We ran PBE0-D3(BJ)/SMD//B3LYP-D4 on the wet-etch step in which aqueous F⁻ breaks the Si-N bond of the SiCN cluster model Si(OH)3-NHCH3 (microsolvated by 3 extra waters, 1 mol/L etchant, associative route) (remark: this method missed its lab check) and found that its Gibbs energy of the third reaction intermediate (adduct) minus the summed Gibbs energies of the individual reactants at 25 °C is 4.7 kJ mol⁻¹, its ΔG(isolated reactants → Si–N cleavage TS4) at 25 °C is 16.8 kJ mol⁻¹ and its relative free energy of the product complex (PC) at 25 °C, with the sum of the isolated reactants set to zero is -8.7 kJ mol⁻¹. We ran harmonic transition-state theory on RPBE//rev-vdW-DF2 on MoNI2(ad) → MoI2(ad) + N(ad) on β-Mo2N(001) (Mo/N-terminated) (remark: the program warned about an electronic state; only an estimate, as no saddle converged) and found that its 300 °C reverse rate constant per site at unit coverages, log10(k/s⁻¹) is 1.8. We ran HSE on a Fe interstitial in zincblende SiGe (an ordered alloy, charge +1, spin 3/2, about C3v symmetry, nucleus: Ge with 4 Si at 2.40 to 2.44 Å and 1 Fe at 2.84 Å, 2.84 Å from the atom with the most spin, mean of 3 alike) and found that its net unpaired spin inside the atomic Voronoi polyhedron is -0.018 electrons, its s contribution to the site's PAW-sphere spin magnetisation is 0.002 electrons, its Np↑ − Np↓ in the atom's PAW sphere is -0.013 electrons and its d-orbital spin population in the atom's PAW sphere is 0.002 electrons. We ran HSE06 on r2SCAN geometries on an H atom (neighbours In at 1.80 Å (which has 4 O), Zn at 2.17 Å (4 O); nearest O at 2.65 and 2.98 Å) at an O vacancy holding one H (charge +1; as H on metal; the missing O was bonded to 2 In and 2 Zn; nearest metals In at 2.2 Å, Zn at 2.3 Å, Zn at 3.2 Å, In at 3.3 Å and Ga at 3.5 Å) in InGaZnO4 in a low-density amorphous state at 5.24 g/cm³ (remark: such values missed their lab check, which had only other elements; a learned potential made the glass; includes a lasting rearrangement of the glass) and found that its quadrupolar coupling C_Q(²H) is 0.045 MHz and its asymmetry ηQ of the quadrupole coupling tensor is 0.26. When the gas-phase reaction InCl(NH2)2 → InCl(NH2) + NH2 is calculated with ωB97M-V//PBE0-D3(BJ) (remark: not checked against measurements), the DH_298 (bond dissociation enthalpy) is 298.0 kJ mol⁻¹, the reaction Gibbs energy, ΔrG, at T = 298 K and p = 1 bar is 249 kJ mol⁻¹, the reaction Gibbs energy, ΔrG, at T = 500 K and p = 1 bar is 215 kJ mol⁻¹ and the reaction Gibbs energy, ΔrG, at T = 700 K and p = 1 bar is 183 kJ mol⁻¹. We ran r2SCAN+rVV10 on a full inhibitor layer of pyrrole (bound by pyrrole → C4H4N* + ½ H2) on pristine (100) surface of TiN (supercell area 1.78 nm², surface density 3.9 molecules per nm²) and found that its mean d(C-Ti) of the bonds to the surface is 2.60 Å, its mean d(N-Ti) of the bonds to the surface is 2.07 Å, its average Bader charge on each molecule's largest adsorbed fragment is -0.59 e and its change in surface dipole moment per simulation cell from the uninhibited surface (positive when its positive end faces outward) is -1.67 e Å. We ran r2SCAN+rVV10 on the reaction Hf(NMe2)2* + F* + HNMe2(g) → Hf(NMe2)3* + HF(g) at a top Hf atom (originally bonded to 6 F) on (100) HfF4 (A = 1.52 nm² per surface cell) (remark: not checked against measurements; a state may be metastable) and found that its energy change on ligand uptake is 2.11 eV. When a free-standing 0.73 nm thick (111) film of molybdenum (Im-3m) (8 atomic planes, ordered array of 5.8 Cl adatoms per nm² on the upper surface) is calculated with PBEsol on rescaled r2SCAN geometries, the N(EF) per atom of the conductor is 0.853 states/(eV atom). We ran rev-vdW-DF2//r2SCAN+rVV10 on the reaction MoCl5 → MoCl4* + Cl* at a full inhibitor layer of CF3C2H4SH (bound by CF3C2H4SH + OH* → C3H4SF3* + H2O; 2.7 per nm²) on amorphous Al2O3 with 7.2 OH per nm² (1.11 nm² cell) (remark: not checked against measurements; a product has no bond to the surface, and might desorb; a surface atom is drawn up, over an unknown barrier; one patch of a glass that a learned potential made; other bonds change too; the slab has a lower form) and found that its E(adsorbed products) − E(separated reactants) is -1.49 eV. When a Ga atom (bonded to 4 O; 2.98 Å from the defect) at interstitial H (charge -1; as H on metal; nearest metals Ga at 1.5 Å, Ga at 1.8 Å, Ga at 3.0 Å, Ga at 3.1 Å and Ga at 3.2 Å) in a-Ga-Zn-O (cation ratio Ga:Zn = 5:1) is calculated with r²SCAN (remark: not checked against measurements; a learned potential made the glass; usually not the lowest form at this charge; without the cell's charged background, about 0.2 eV higher per unit of positive charge; with the core hole its sign may differ), the initial-state chemical shift of the Ga 1s binding energy from its mean in the defect-free film is -0.05 eV and the initial-state contribution to the Ga 1s binding energy shift, referenced to the same atom with no defect present is -0.23 eV. When alpha-platinum dibismuthide (crystal structure from r²SCAN, cell edges a, b, c in order of increasing length) is calculated with PBEsol + Boltzmann transport with a constant mean free path (remark: not checked against measurements; without dispersion, so weakly bound layers or chains may lie too far apart), the Δρ⊥/ρ0 (orbital, averaged over three axes, Bλ = 100 T·nm) is 5.2 %, the Δρ⊥/ρ0 (orbital, averaged over three axes, Bλ = 1000 T·nm) is 120 %, the longitudinal orbital MR (three-axis average, field × mean free path = 100 T nm) is 2.4 % and the longitudinal orbital MR (three-axis average, field × mean free path = 1000 T nm) is 30 %. When antipolar orthorhombic (Pbca) HfO2 with Si on 6.25% of the cation sites (clamped to the polar phase's (111) plane at -3% biaxial strain, in its own lowest orientation, one quasi-random Hf30Si2O64 cell) is calculated with r²SCAN (remark: not checked against measurements; the monoclinic phase is strongly distorted), the ΔE relative to the m-phase film is 69.0 meV per formula unit. When the reaction Ru(EtCp)2 → Ru(EtCp)* + EtCp* (Ru(EtCp)2 = bis(ethylcyclopentadienyl)ruthenium) on a-TiO2 with an OH site density of 4.1 sites/nm² (slab cell with a surface area of 1.46 nm²) is calculated with HSE06-D3(BJ)//r2SCAN+rVV10 (remark: not checked against measurements; one patch of a glass that a learned potential made), the energy change from isolated reactants to adsorbed products, surface annealed is 0.58 eV. We ran PBE0-D3(BJ) on the gas-phase reaction MoO2(tBu-amd)2 → MoO2(tBu-amd) + tBu-amd (tBu-amd: N,N'-di-tert-butylacetamidinato) (remark: not checked against measurements) and found that its DH_298 (bond dissociation enthalpy) is 229.4 kJ mol⁻¹ and its ΔS of reaction at T = 298 K and p = 1 bar is 255 J/(mol K). When the ligand transfer F* + Hacac → acac* + HF, which hands acac to a top Ga atom (originally bonded to 3 F and 2 O) on fluorinated (010)-oriented beta-phase Ga2O3, fluorine areal density 11.6×10¹⁴ cm⁻² (A = 1.37 nm² per surface cell) is calculated with RPBE//r2SCAN+rVV10 (remark: not checked against measurements; the surface is metastable, as it has a lower form), the ΔE_ads before reaction (negative if bound) is -0.44 eV, the reaction energy from the separated reactants to the separated products is 0.10 eV, the energy of the adsorbed product state with respect to the separated reactants is 0.06 eV, the product desorption energy is 0.04 eV and the overall reaction energy for the lowest-energy surface structure found, separated reactants to separated products is -0.10 eV. We ran HISS + transition-state theory with r2SCAN prefactors on an O vacancy in amorphous In-Ga-Zn oxide (In:Ga:Zn = 1:3:6) (154-atom sample no. 8) (remark: a learned potential made the glass; not checked against measurements) and found that its activation energy Ea for diffusion of the defect with charge +2 between 100 and 400 °C is 1.15 eV and its log D0 (base 10, D0 in cm²/s) from the Arrhenius relation D = D0 exp(-Ea/kT), q = +2, 100 to 400 °C is -1.4. When dissociative electron attachment to gas-phase C5F10O forming CF3⁻ and (CF3)2CFCO (parent molecule: perfluoro(3-methyl-2-butanone)) is calculated with r2SCAN-D4//ωB97X-D3(BJ) (remark: not checked against measurements), the thermochemical onset at 0 K is 1.68 eV. We ran GGA-PBEsol on C on O's site in a stack of monoclinic HfO2(001) between TaC(001) electrodes (1.3 Å from the electrode's outer plane at interface 1, at a site bonded to 2 Hf + 1 Ta, 7.5×10¹³ per cm²) (remark: one site in one model; the defect moves or rebonds away from this site; not checked against measurements) and found that its defect formation energy (DFE) at the electrode's EF, w.r.t. C(graphite) and molecular O2 is 5.44 eV. When gaseous Ge2⁺ (quartet, cation of: digermanium) is calculated with ωB97X-D3(BJ), the R_Ge–Ge is 2.362 Å. We ran CCSD(T)//ωB97X-D3(BJ) on the AlCl3⁻ + AlCl3 channel of DEA to gaseous Al2Cl6 (remark: not checked against measurements) and found that its thermochemical onset at 0 K is -0.01 eV. When rock-salt AlN doped with 8.33 at.% B (cation basis) (fully relaxed, single Al44B4N48 SQS) is calculated with GGA-PBEsol (remark: not checked against measurements), the unit-cell parameter a is 4.052 Å. We ran transition-state theory on rev-vdW-DF2//r2SCAN+rVV10 on the reaction Hf(NEtMe)4 → Hf(NEtMe)3* + NEtMe* (Hf(NEtMe)4 = tetrakis(ethylmethylamido)hafnium) at a full inhibitor layer of acetic acid (bound by AcOH → C2H3O2* + ½ H2; 7.4 per nm²) on clean W(110) (supercell area 1.48 nm², p_gas = 10 Pa) (remark: not checked against measurements; a surface atom is drawn up, over an unknown barrier; from a constrained structure, not a true saddle; the final products' energy is unknown; the inhibitors move aside, over an unknown barrier; with estimated vibrations) and found that its log10 of the net rate per site in s⁻¹ at 150 °C, ignoring competing reactions is -87.8, its log10 of the net rate per site in s⁻¹ at 250 °C, ignoring competing reactions is -72.4 and its log10 of the net rate per site in s⁻¹ at 350 °C, ignoring competing reactions is -61.9. When P on Si's site in beta-Si3N4 (P63/m) (net spin 0 μB at charge +1 and 1 μB at charge 0) is calculated with DD-r2SCAN (remark: one charge is never the lowest (negative U); the carrier changes its orbital on the way; from an extrapolated curve; such barriers missed their lab check, and real ones can be far lower), the classical barrier for electron capture at charge state +1 (configuration-coordinate diagram) is 0.01 eV. We ran ωB97M-V/C-PCM//B3LYP-D4 on the hydrolysis of the Ge-Ge bond in GeH(GeH3)(OH)-GeH3 (a cluster model of germanium) in aqueous solution (model with 3 extra explicit waters, reacting directly in pure water without forming an adduct) (remark: this method missed its lab check; ωB97M-V's barriers for Ge and SiGe are far above those from measured etch rates) and found that its Gibbs free energy of activation ΔG‡ at 25 °C for the greatest climb from the reactants or any previously reached minimum is 151.2 kJ mol⁻¹ and its log10 of the Eyring rate constant per bond (s⁻¹) in pure water at 25 °C is -13.7. We ran rev-vdW-DF2 on the N/Rh(111) penetration TS (the most weakly bound atom of an adsorbed layer of 10.6 N atoms/nm² (6 per cell), with the others left on the surface, between its most stable site up to 2.15 Å deep and that 2.15 to 4.3 Å deep) and found that its magnitude of the largest host-atom displacement from all N in the simulation cell is 0.95 Å and its elastic energy stored in the cell's host lattice by all its nitrogen atoms is 4.25 eV. When Al vacancy in Al3Ta (I4/mmm) (site of multiplicity 2 and symmetry 4/mmm, D022 structure) is calculated with RPBE + dilute-defect thermodynamics with r2SCAN vibrations (remark: the same calculation in r2SCAN missed its lab check on diffusion in compounds), the log10 ceq (per lattice site) at 400 °C, stoichiometric composition is -10.2, the lg cd at thermal equilibrium, 400 °C, +0.2 at.% Al off stoichiometry, cd per lattice site is -12.0 and the lg cd at thermal equilibrium, 400 °C, +0.2 at.% Ta off stoichiometry, cd per lattice site is -8.8. When an O atom (bonded to 2 In and 1 Ga at 1.80 to 2.20 Å) in amorphous In-Ga-Zn oxide (In:Ga:Zn = 2:1:1) (defect-free, quenched sample 2) is calculated with r²SCAN (remark: such values missed their lab check; a learned potential made the glass), the ¹⁷O NMR quadrupolar coupling parameter C_Q is 4.74 MHz and the asymmetry ηQ of the quadrupole coupling tensor is 0.60. We ran r2SCAN+rVV10 on MoO2Cl2 adsorbed on a full inhibitor layer of butanoic acid (bound by nPrCOOH + OH* → C4H7O2* + H2O; 3.4 per nm²), less one molecule per cell, on a-SiO2 with an OH site density of 4.1 sites/nm² (slab cell with a surface area of 1.45 nm²) (remark: one patch of a glass that a learned potential made; the slab has a lower form) and found that its shortest adsorbate–surface O–H distance (O of the adsorbate, H of the surface) is 1.92 Å, its minimum Mo(molecule)–O(inhibitor) distance is 2.27 Å, its z(Mo, precursor) − z(top heavy atom, undisturbed layer) is -1.7 Å and its net molecular charge in the adsorbed state (Bader partitioning) is -0.05 e. We ran a collision-limit estimate on r2SCAN-D4//PBE0-D3(BJ) on the gas-phase reaction ZrI(NMe2)3 → ZrI(NMe2)2 + NMe2 (remark: not checked against measurements) and found that its log10 of an upper bound on the high-pressure rate constant in s⁻¹ at 200 °C is -19.2, its log10 of an upper bound on the high-pressure rate constant in s⁻¹ at 300 °C is -12.3 and its log10 of an upper bound on the high-pressure rate constant in s⁻¹ at 400 °C is -7.5. We ran ωB97X-D3(BJ) on gaseous Si(OH)(OMe)2⁻ (singlet, anion of: hydroxodimethoxosilicon) and found that its shortest central atom–ligand distance d(Si–O) is 1.729 Å, its max. central atom-ligand distance d(Si-O) is 1.766 Å, its smallest oxygen–silicon–oxygen angle is 93 deg and its largest O–Si–O bond angle is 102 deg. When a Ga-for-Ni substitution in MnP-type nickel monosilicide is calculated with r²SCAN (remark: not checked against measurements), the P_min, lowest principal value of the elastic dipole tensor Pij (P > 0 for expansion) is 5.8 eV, the intermediate eigenvalue of the elastic dipole tensor (positive for lattice expansion) is 9.7 eV and the highest principal component of the elastic dipole tensor, P_max (positive for expansion of the host) is 12.3 eV. When the gas-phase reaction SnH3(nPr) → SnH2 + C3H8 is calculated with r2SCAN-D4//PBE0-D3(BJ) (remark: not checked against measurements), the ΔH‡ (298 K), one step is 200.7 kJ mol⁻¹.